Simulation summary

Task: estimate the r²SCAN+rVV10 result for SiF₄ adsorbed on hydroxylated monoclinic ZrO₂(1̄11) with 4.5 × 10¹⁴ bridging OH per cm² (coverage 0.75 per nm², intact) (remark: a bond of the surface opens).
Answer: net charge of the adsorbed species by Bader partitioning -0.04 e and vacuum-level change caused by the adsorbate 0.86 eV

Q: What does HSE06 give for interstitial H near the interface of monoclinic ZrO2(001) on amorphous SiO2 (4.7 Å into the monoclinic ZrO2 from interface 1, bonded to 1 O at charge +1, bonded to 3 Zr at charge -1, Fermi level at the VBM of monoclinic ZrO2, against H2 molecules) (remark: one site in one model; not checked against measurements)?
A: The defect formation energy in charge state +1 is -2.72 eV and the defect formation energy in charge state -1 is 5.23 eV.

Task: estimate the CCSD(T)//ωB97X-D3(BJ) result for the gas-phase dissociative ionization e⁻ + SiH3(NHMe) → SiH3 + NHMe⁺ (rearranged) + 2 e⁻ (remark: not checked against measurements).
Answer: thermochemical onset at 0 K 10.03 eV

Task: estimate the ωB97M-V//ωB97X-D3(BJ) result for the gas-phase dissociative electron attachment e⁻ + Si(SiH3)F → Si(SiH3)⁻ + F (remark: not checked against measurements).
Answer: thermochemical onset at 0 K 4.39 eV